Computed values

optB88-vdW on rev-vdW-DF2 geometries gives an ordered monolayer of the carboxylic acid C13H26O2 (R-COOH → RCOO* + ½ H2, R = dodecyl) on (0001) face of bare titanium (remark: not checked against measurements; r2SCAN+rVV10's magnetism here may be an artefact; a small difference, which magnifies errors; at one density or more, a carboxylate has bent over, and binds through its carbon too; at one density or more, without spin, though the layer may be magnetic) a differential reaction energy per molecule from 3.85 to 4.49 molecules/nm² (negative = favorable) of -6.4 eV and a differential reaction energy per molecule from 4.49 to 5.39 molecules/nm² (negative = favorable) of -4.3 eV. rev-vdW-DF2 predicts that an ordered monolayer of the amine C4H11N (R-NH2 → RNH2*, R = butyl) on (111) face of bare palladium (remark: not checked against measurements; r2SCAN+rVV10's magnetism here may be an artefact; a small difference, which magnifies errors) has a differential reaction energy per molecule from 3.81 to 4.36 molecules/nm² (negative = favorable) of -0.5 eV and a differential reaction energy per molecule from 4.36 to 5.09 molecules/nm² (negative = favorable) of -0.7 eV. BEEF-vdW on rev-vdW-DF2 geometries gives an ordered monolayer of the thiol C6H6S (R-SH → RS* + H*, R = phenyl, H* on a surface anion) on bare rutile TiO2(110) (remark: not checked against measurements; sensitive to the slab's thickness; a small difference, which magnifies errors; at one density or more, not every molecule is bonded to the surface; at one density or more, protons moved, so the layer isn't quite the equation's product) a differential reaction energy per molecule from 3.49 to 5.23 molecules/nm² (negative = favorable) of -0.6 eV. optB88-vdW on rev-vdW-DF2 geometries gives an ordered monolayer of the amine C10H6F17N (R-NH2 → RNH2*, R = 1H,1H,2H,2H-perfluorodecyl) on pristine RuAl(110) (remark: not checked against measurements; r2SCAN+rVV10's magnetism here may be an artefact; a small difference, which magnifies errors) a differential reaction energy per molecule from 2.28 to 2.66 molecules/nm² (negative = favorable) of -1.9 eV and a differential reaction energy per molecule from 2.66 to 3.19 molecules/nm² (negative = favorable) of -2.4 eV. r²SCAN+rVV10 on rev-vdW-DF2 geometries predicts that an ordered monolayer of the thiol C8H18S (R-SH → RS* + ½ H2, R = octyl) on bare θ-TaN(0001), ending in Ta (remark: not checked against measurements; the uncoated surface has a lower, rebuilt form; a small difference, which magnifies errors) has a differential reaction energy per molecule from 3.84 to 4.48 molecules/nm² (negative = favorable) of -4.1 eV and a differential reaction energy per molecule from 4.48 to 5.38 molecules/nm² (negative = favorable) of -1.7 eV. rev-vdW-DF2 gives an ordered monolayer of the aminosilane C8H21NSi (O-H* + R-SiMe2(NMe2) → O-SiMe2R* + HNMe2, R = butyl) on 4H-SiC(0001) surface with 1 ML OH (one per outermost Si atom) (remark: not checked against measurements; on the hexagonally stacked one of this polytype's two terraces; a small difference, which magnifies errors; at one density or more, the reference surface relaxed to a lower form) a differential reaction energy per molecule from 2.44 to 3.05 molecules/nm² (negative = favorable) of -0.4 eV. optB88-vdW on rev-vdW-DF2 geometries gives an ordered monolayer of the thiol C12H26S (R-SH → RS* + ½ H2, R = dodecyl) on bare Ni(111) (remark: not checked against measurements; a small difference, which magnifies errors) a differential reaction energy per molecule from 3.85 to 4.81 molecules/nm² (negative = favorable) of -3.2 eV. r²SCAN+rVV10 on rev-vdW-DF2 geometries predicts that an ordered monolayer of the carboxylic acid C19H38O2 (R-COOH → RCOO* + H*, R = octadecyl, H* on a surface anion) on unpassivated (110) face of rutile-structured SnO₂ (remark: not checked against measurements; sensitive to the slab's thickness; a small difference, which magnifies errors) has a differential reaction energy per molecule from 2.33 to 3.11 molecules/nm² (negative = favorable) of -3.5 eV. rev-vdW-DF2 gives an ordered monolayer of the phosphonic acid C4H11O3P (R-PO(OH)2 → RPO3H* + H*, R = butyl, H* on a surface anion) on bare β-Ga2O3(010) (remark: not checked against measurements; the uncoated surface has a lower, rebuilt form; a small difference, which magnifies errors; at one density or more, protons moved, so the layer isn't quite the equation's product; at one density or more, includes a rearrangement of the surface) a differential reaction energy per molecule from 1.46 to 2.91 molecules/nm² (negative = favorable) of -3.5 eV and a differential reaction energy per molecule from 2.91 to 4.37 molecules/nm² (negative = favorable) of -2.5 eV. r²SCAN+rVV10 on rev-vdW-DF2 geometries predicts that an ordered monolayer of the phosphonic acid C4H11O3P (R-PO(OH)2 → RPO3H* + H*, R = butyl, H* on a surface anion) on pristine RuO₂(110) (remark: not checked against measurements; r2SCAN+rVV10's magnetism here may be an artefact; a small difference, which magnifies errors; at one density or more, not every molecule is bonded to the surface; at one density or more, a proton has passed between the heads, so the equation gives their average form; at one density or more, without spin, though the layer may be magnetic) has a differential reaction energy per molecule from 3.40 to 5.10 molecules/nm² (negative = favorable) of -1.5 eV. optB88-vdW on rev-vdW-DF2 geometries predicts that an ordered monolayer of the phosphonic acid C12H27O3P (R-PO(OH)2 → RPO3H* + ½ H2, R = dodecyl) on pristine TiC(100) (remark: not checked against measurements; a small difference, which magnifies errors) has a differential reaction energy per molecule from 3.06 to 3.57 molecules/nm² (negative = favorable) of -4.3 eV and a differential reaction energy per molecule from 3.57 to 4.29 molecules/nm² (negative = favorable) of -3.3 eV. rev-vdW-DF2 gives an ordered monolayer of C6H6O (R-OH → RO* + H*, R = phenyl, H* on a surface anion) on unpassivated (110) face of rutile-structured GeO₂ (remark: not checked against measurements; sensitive to the slab's thickness; a small difference, which magnifies errors; at one density or more, protons moved, so the layer isn't quite the equation's product) a differential reaction energy per molecule from 3.74 to 4.20 molecules/nm² (negative = favorable) of -1.1 eV. BEEF-vdW on rev-vdW-DF2 geometries gives an ordered monolayer of the alcohol C8H18O (R-OH → RO* + ½ H2, R = octyl) on (111) face of bare aluminum (remark: not checked against measurements; a thicker slab binds a little more weakly; a small difference, which magnifies errors) a differential reaction energy per molecule from 3.63 to 4.15 molecules/nm² (negative = favorable) of -0.1 eV and a differential reaction energy per molecule from 4.15 to 4.84 molecules/nm² (negative = favorable) of -1.0 eV. optB88-vdW on rev-vdW-DF2 geometries gives an ordered monolayer of the alcohol C8H18O (R-OH → RO* + H*, R = octyl, H* on a surface anion) on clean wurtzite ZnO(101̄0) slab (remark: not checked against measurements; a small difference, which magnifies errors; at one density or more, protons moved, so the layer isn't quite the equation's product) a differential reaction energy per molecule from 2.98 to 3.98 molecules/nm² (negative = favorable) of -2.3 eV and a differential reaction energy per molecule from 3.98 to 4.47 molecules/nm² (negative = favorable) of -2.2 eV. rev-vdW-DF2 gives an ordered monolayer of the phosphonic acid C11H26NO3P (R-PO(OH)2 → RPO3H* + H*, R = 11-aminoundecyl, H* on a surface anion) on pristine AlN(101̄0) (remark: not checked against measurements; a small difference, which magnifies errors; at one density or more, protons moved, so the layer isn't quite the equation's product) a differential reaction energy per molecule from 2.59 to 3.24 molecules/nm² (negative = favorable) of -7.7 eV. optB88-vdW on rev-vdW-DF2 geometries gives an ordered monolayer of the sulfonic acid C18H38O3S (R-SO3H → RSO3* + ½ H2, R = octadecyl) on (111) face of bare platinum (remark: not checked against measurements; a small difference, which magnifies errors; at one density or more, includes a rearrangement of the surface) a differential reaction energy per molecule from 3.75 to 4.28 molecules/nm² (negative = favorable) of -3.6 eV and a differential reaction energy per molecule from 4.28 to 5.00 molecules/nm² (negative = favorable) of -1.5 eV. BEEF-vdW on rev-vdW-DF2 geometries predicts that an ordered monolayer of the carboxylic acid C5H10O2 (R-COOH → RCOO* + ½ H2, R = butyl) on bare β-Mo2N(001) (remark: not checked against measurements; r2SCAN+rVV10's magnetism here may be an artefact; the uncoated surface has a lower, rebuilt form; a small difference, which magnifies errors) has a differential reaction energy per molecule from 3.69 to 5.54 molecules/nm² (negative = favorable) of -2.1 eV. r²SCAN+rVV10 on rev-vdW-DF2 geometries gives an ordered monolayer of the thiol C7H8S (R-SH → RS* + ½ H2, R = benzyl) on (110) face of bare tantalum (remark: not checked against measurements; a small difference, which magnifies errors; at one density or more, a packing with broken molecules is lower, so the layer may not last; at one density or more, a ring has leant over, and binds through its carbons) a differential reaction energy per molecule from 3.72 to 4.35 molecules/nm² (negative = favorable) of -0.2 eV. r²SCAN+rVV10 on rev-vdW-DF2 geometries predicts that an ordered monolayer of the phosphonic acid C10H6F17O3P (R-PO(OH)2 → RPO3H* + ½ H2, R = 1H,1H,2H,2H-perfluorodecyl) on (111) face of bare rhodium (remark: not checked against measurements; a small difference, which magnifies errors) has a differential reaction energy per molecule from 2.30 to 2.68 molecules/nm² (negative = favorable) of -3.3 eV and a differential reaction energy per molecule from 2.68 to 3.22 molecules/nm² (negative = favorable) of -3.1 eV. rev-vdW-DF2 predicts that an ordered monolayer of the thiol C6H6S (R-SH → RS* + ½ H2, R = phenyl) on (0001) face of bare rhenium (remark: not checked against measurements; a small difference, which magnifies errors) has a differential reaction energy per molecule from 4.36 to 5.08 molecules/nm² (negative = favorable) of -2.1 eV. r²SCAN+rVV10 on rev-vdW-DF2 geometries gives an ordered monolayer of the alkene C14H28 (Ge-H* + R-CH=CH2 → Ge-CH2CH2R*, R = dodecyl) on H-terminated Ge(111) (one H per surface Ge atom) (remark: not checked against measurements; a small difference, which magnifies errors) a differential reaction energy per molecule from 3.61 to 4.81 molecules/nm² (negative = favorable) of -2.6 eV. rev-vdW-DF2 gives an ordered monolayer of the phosphonic acid C12H11O3P (R-PO(OH)2 → RPO3H* + ½ H2, R = biphenyl-4-yl) on (111) face of bare iridium (remark: not checked against measurements; a thicker slab probably binds a little more strongly; a small difference, which magnifies errors) a differential reaction energy per molecule from 3.93 to 4.49 molecules/nm² (negative = favorable) of -0.2 eV and a differential reaction energy per molecule from 4.49 to 5.24 molecules/nm² (negative = favorable) of -1.2 eV.